compound; system; theory; remark; coadsorption energy of the two molecules prior to reaction (negative when bound) [eV]; net reaction energy including product desorption, from separated reactants to separated products [eV]; reaction energy at the most stable site found, from separated reactants to separated products [eV]; reaction energy to the adsorbed product state, referenced to the separated reactants, before desorption [eV]; total desorption energy of the two gaseous products [eV]
α-cristobalite SiO₂(101) terminated by 4.9 non-geminal single silanol groups per nm²; reaction O-H* + SiMe3Cl + H2O → O-SiMe3* + HCl + H2O (first ligand exchange), 1.63 nm² supercell; HSE06-D3(BJ)//r²SCAN+rVV10; not checked against measurements; -1.34; -0.29; -0.38; -1.14; 0.85